harmonic transition-state theory on r2SCAN+rVV10//rev-vdW-DF2 gives the Ru(0001) surface step CH3CH(CH3)OH(a) → CH3CH(CH2)OH(a) + H(a) (1.9 MeCp/nm² preadsorbed) (surface cell area 1.59 nm²) (remark: the same calculation in rev-vdW-DF2 missed its lab check on clean surfaces' barriers; may be too fast, as any rise to the separated fragments isn't counted) a base-10 logarithm of the forward reaction rate constant in s⁻¹ at 200 °C of 5.9, a base-10 logarithm of the forward reaction rate constant in s⁻¹ at 300 °C of 7.0 and a base-10 logarithm of the forward reaction rate constant in s⁻¹ at 400 °C of 7.8.
harmonic transition-state theory on RPBE//rev-vdW-DF2 predicts that the reaction Ir(MeCp)(cod)* + O* → Ir(cyclo[CCH2CH2CHCHCH2CH2CH])(MeCp)* + OH* on Ir(111) precovered with 7.4 O per nm² (1.61 nm² cell, cod: 1,5-cyclooctadiene) (remark: includes a transfer of charge that depends on the cell, and is probably overstated; may be too fast, as any rise to the separated fragments isn't counted) has a 200 °C forward rate constant per site at unit coverages, log10(k/s⁻¹) of 2.2, a 300 °C forward rate constant per site at unit coverages, log10(k/s⁻¹) of 4.1 and a 400 °C forward rate constant per site at unit coverages, log10(k/s⁻¹) of 5.6.
harmonic transition-state theory on rev-vdW-DF2 predicts that the reaction Mo((CH3)3CN)2(N(CH3)2)2* → Mo((CH3)3CN)(N(CH3)2)2* + (CH3)3CN* on Mo(321) precovered with 5.4 CO per nm² (1.67 nm² cell) (remark: this method missed its lab check on clean surfaces' barriers; the barrier may be far too high, as the path may not begin at the reactant's lowest pose; the layer rearranges into a higher form than its reference, and a lower one may exist; may be too fast, as any rise to the separated fragments isn't counted) has a base-10 logarithm of the forward reaction rate constant in s⁻¹ at 200 °C of 5.7, a base-10 logarithm of the forward reaction rate constant in s⁻¹ at 300 °C of 6.6, a base-10 logarithm of the forward reaction rate constant in s⁻¹ at 400 °C of 7.3 and a log₁₀ of the reaction probability per gas-surface collision at 300 °C, without blocking by the layer of 0.0.
harmonic transition-state theory on r2SCAN+rVV10//rev-vdW-DF2 predicts that Rh(cyclo-CCHCHCHCH)* → Rh* + cyclo-CCHCHCHCH* on Rh(100) (remark: the same calculation in rev-vdW-DF2 missed its lab check on barriers; an adsorbate's ring lies on the surface, and has nearly left its metal; the saddle has no imaginary mode on a rigid slab) has a base-10 logarithm of the forward reaction rate constant in s⁻¹ at 200 °C of 5.7, a base-10 logarithm of the forward reaction rate constant in s⁻¹ at 300 °C of 6.9 and a base-10 logarithm of the forward reaction rate constant in s⁻¹ at 400 °C of 7.7.
harmonic transition-state theory on optB88-vdW//rev-vdW-DF2 gives the reaction Al(CH3)3Cl* → Al(CH3)3* + Cl* on Al/Cu-terminated θ-CuAl2(101) (remark: the same calculation in rev-vdW-DF2 missed its lab check on barriers; only an estimate, as no saddle converged) a base-10 logarithm of the forward reaction rate constant in s⁻¹ at 200 °C of 11.9, a base-10 logarithm of the forward reaction rate constant in s⁻¹ at 300 °C of 12.1, a base-10 logarithm of the forward reaction rate constant in s⁻¹ at 400 °C of 12.3 and a lg(k_rev/s⁻¹) at 300 °C, site-normalised, unit coverages of 10.6.
harmonic transition-state theory on RPBE//rev-vdW-DF2 predicts that the reaction Al(CH3)Cl2* → Al(CH3)Cl* + Cl* on Al-terminated NiAl(100) has a base-10 logarithm of the forward reaction rate constant in s⁻¹ at 200 °C of 10.7, a base-10 logarithm of the forward reaction rate constant in s⁻¹ at 300 °C of 11.1, a base-10 logarithm of the forward reaction rate constant in s⁻¹ at 400 °C of 11.4, a lg(k_rev/s⁻¹) at 300 °C, site-normalised, unit coverages of 10.6 and a log10 of the fraction of gas-phase collisions with the surface that lead to reaction at 300 °C of 0.0.
harmonic transition-state theory on r2SCAN+rVV10//rev-vdW-DF2 gives SiH2Cl2* dissociating to SiH2Cl* + Cl* on Ni/Si-terminated NiSi(111) at 0.6 iPr-dad/nm² (1.54 nm² cell, iPr-dad: 1,4-diisopropyl-1,4-diazabutadiene) (remark: the same calculation in rev-vdW-DF2 missed its lab check on clean surfaces' barriers; the path may rise further; only an estimate, as no saddle converged) a base-10 logarithm of the forward reaction rate constant in s⁻¹ at 200 °C of 11.2, a base-10 logarithm of the forward reaction rate constant in s⁻¹ at 300 °C of 11.3, a base-10 logarithm of the forward reaction rate constant in s⁻¹ at 400 °C of 11.4, a lg(k_rev/s⁻¹) at 300 °C, site-normalised, unit coverages of -2.4 and a log₁₀ of the reaction probability per gas-surface collision at 300 °C, without blocking by the layer of -0.6.
harmonic transition-state theory on RPBE//rev-vdW-DF2 predicts that the dissociation of adsorbed CH3C(O)O into adsorbed CH3CO and O on Pt(111) has a base-10 logarithm of the forward reaction rate constant in s⁻¹ at 200 °C of -6.7, a base-10 logarithm of the forward reaction rate constant in s⁻¹ at 300 °C of -3.5, a base-10 logarithm of the forward reaction rate constant in s⁻¹ at 400 °C of -1.1 and a lg(k_rev/s⁻¹) at 300 °C, site-normalised, unit coverages of 4.6.
harmonic transition-state theory on RPBE//rev-vdW-DF2 gives the reaction TiCpCl* → TiCl* + (Cp)* on Si/Ti-terminated C54-TiSi2(131) (axes a < b < c) (remark: the saddle has no imaginary mode on a rigid slab; the surface itself rearranges; DFT didn't follow the whole path) a base-10 logarithm of the forward reaction rate constant in s⁻¹ at 200 °C of -3.9, a base-10 logarithm of the forward reaction rate constant in s⁻¹ at 300 °C of -1.0, a base-10 logarithm of the forward reaction rate constant in s⁻¹ at 400 °C of 1.0 and a lg(k_rev/s⁻¹) at 300 °C, site-normalised, unit coverages of 6.9.
harmonic transition-state theory on RPBE//rev-vdW-DF2 predicts that CH3I* dissociation to CH3* + I* on the (110) face of Al-terminated D0₂₃ (ZrAl3-type) ZrAl3 has a base-10 logarithm of the forward reaction rate constant in s⁻¹ at 200 °C of 6.9, a base-10 logarithm of the forward reaction rate constant in s⁻¹ at 300 °C of 7.9, a base-10 logarithm of the forward reaction rate constant in s⁻¹ at 400 °C of 8.5, a lg(k_rev/s⁻¹) at 300 °C, site-normalised, unit coverages of -8.0 and a log10 of the fraction of gas-phase collisions with the surface that lead to reaction at 300 °C of -6.8.